Calculated properties

ordered Cd₀.₂₅Hg₀.₂₅Zn₀.₅Te₀.₅Se₀.₅ (P2)
functional: GGA-PBEsol
formation enthalpy: -0.40 eV/atom

RePtMo₂S₈ (P-6m2)
functional: MACE-MPA-0 (machine-learned potential)
remark: doubtful: it includes the strain energy of another functional's geometry
formation enthalpy: -0.46 eV/atom

BeMg₃Te₄ (Cm)
functional: GGA-PBEsol
formation enthalpy: -0.66 eV/atom

Cu₂FeSiSe₄ (Fmm2)
functional: SevenNet-0 (machine-learned potential)
formation enthalpy: -0.27 eV/atom

Sr2AuAs (R-3m)
functional: PET-MAD-S 1.6 (machine-learned potential)
formation enthalpy: -1.07 eV/atom

In₃AlN₃P (P3m1)
functional: rMS-RPBEl
formation enthalpy: -0.01 eV/atom

TiNbAlN (P-6m2)
functional: PET-MAD-S 1.6 (machine-learned potential)
formation enthalpy: -1.07 eV/atom

ordered BeZn₁.₅Cd₀.₅SeSTe (P1)
functional: PET-MAD-S 1.6+D3(BJ) (machine-learned potential)
formation enthalpy: -0.76 eV/atom

RbKS₅ (Cm)
functional: GGA-PBEsol
formation enthalpy: -0.62 eV/atom

ordered Hf₀.₅Zr₀.₅Mo₂ (F-43m)
functional: r2SCAN-L
formation enthalpy: -0.15 eV/atom

Ba₃Hf₂PbO₉ (P-3m1)
functional: r²SCAN
formation enthalpy: -3.08 eV/atom

KYSe₂ (P-3m1)
functional: BLYP
formation enthalpy: -1.95 eV/atom

HfO₂ (Pmn2₁)
functional: MACE-MPA-0+D3(BJ) (machine-learned potential)
formation enthalpy: -3.77 eV/atom
experiment: HfO2 (phase not stated): formation enthalpy -1113.7 kJ/mol, or -3.8476 eV/atom

ScAgZn2 (F-43m)
functional: HSE
formation enthalpy: -0.27 eV/atom

TiAu₃ (P4/mmm)
functional: HSE
remark: doubtful: it includes the strain energy of another functional's geometry
formation enthalpy: -0.23 eV/atom

ZrVC (P2₁/m)
functional: r²SCAN
formation enthalpy: -0.52 eV/atom